{"formula": "R-niobium pentoxide", "sg": "C2/m, #12", "experiment": "Nb2O5 (phase not stated): band gap 3.4 eV (n-type)", "xc": "HSE", "theoretical band gap [eV]": 3.7}
{"formula": "Mg₁₁InSe₈S₄", "sg": "P1, #1", "xc": "DD-RSH-CAM with r²SCAN's spin-orbit coupling", "theoretical band gap [eV]": 1.9}
{"formula": "V2Ni3Si", "sg": "P63/mmc", "xc": "r²SCAN", "theoretical band gap [eV]": 0.0}
{"formula": "francium thorium arsenide FrTh₂As₃", "sg": "P3̄m1, #164", "xc": "r²SCAN+rVV10", "theoretical band gap [eV]": 0.9}
{"formula": "Y12Co35AuB24", "sg": "Cmmm", "xc": "r²SCAN", "theoretical band gap [eV]": 0.0}
{"formula": "zinc gallium tin nitride ZnGa₂SnN₄", "sg": "Cmc2₁, #36", "xc": "HSE", "theoretical band gap [eV]": 2.0}
{"formula": "CrZr₃₁O₁₅N₃₃", "sg": "P1, #1", "xc": "r²SCAN", "theoretical band gap [eV]": 0.7}
{"formula": "BeSiAs2", "sg": "Pna21", "xc": "HSE", "theoretical band gap [eV]": 1.3}